{"compound": "monoclinic FeTi₄S₈", "space_group": "C2/m", "system": "Ti 2p, reference: titanium, in space group 194", "method": "r2SCAN", "binding energy from the Fermi level [eV]": 454.34, "binding energy shift [eV]": 0.54, "initial state part of the shift [eV]": 1.30, "screening part of the shift [eV]": -0.77}
{"compound": "B1 scandium arsenide", "system": "As 3d5/2", "method": "HSE06", "binding energy from the Fermi level [eV]": 39.60}